We ran r2SCAN+rVV10 on C8H6ClNO (P21/c) and found that its distance to the next valence band is 0.00 eV.